Computed values

crystal	case	functional	remark	segregation energy from substitutional solution in the CoSi₂ bulk (negative when the solute is bound) [eV]
B_Si at the Σ11 (113)[1-10] symmetric tilt grain boundary in CaF2-type CoSi₂	substitutional at the most compressed Si site, one solute per 0.94 nm²	r²SCAN	not checked against measurements	-1.25
Al substituting for Si at the coincidence interface of Si-terminated CoSi2(111) with Ta-terminated WC-type TaN(0001)	substituting on the most open Si site, one solute atom per 0.86 nm², matched at 7:12 surface cells, rotated by 10.9°, TaN strained by -2.2% and -2.2%	r²SCAN	not checked against measurements; an idealized interface, with no sites tried inside the TaN	0.57